Computed values

With HSE06, we obtain for SrGd2O4 (Pnma) a theoretical band gap of 5.10 eV.